First-principles data

Zn2STe (P3m1, #156), +3% strain applied along the [0001] axis | r2SCAN | unit-cell parameter a: 4.039 Å | cell parameter along the c axis: 6.887 Å | calculated density: 4.956 g/cm3 | ⟨d_NN⟩: 2.436 Å | distance from sulfur to the closest atom in its first coordination shell: 2.359 Å | distance from sulfur to the furthest atom in its first coordination sphere: 2.442 Å
MoRu3 (Pmm2) | PBEsol | electronic DOS in a window of about ±0.2 eV centered on the Fermi energy: 0.900 states/eV per atom | mean magnitude of the group velocity on the Fermi surface: 4.585 10⁵ m/s | ħω_p (directional average): 6.806 eV | orientation-averaged ρλ product: 5.772 10⁻¹⁶ Ω m²
Ti-Co-Ni-Al compound Ti2Co3NiAl6 (I4mm, #107) | LDA | electronic DOS in a window of about ±0.4 eV centered on the Fermi energy: 0.651 states/eV per atom
Ba-Au-Zn compound BaAuZn3 (I4mm, #107) | PET-MAD-S 1.6 (machine-learned potential) | B_0: 54 GPa